DFT results

According to GGA-PBEsol, Tl2InGaSe4 in I-42m has a compression modulus of 32 GPa. At the PET-OMAD-S (machine-learned potential) level, Pb4SnTe5 in I4/mmm shows a compression modulus of 41 GPa.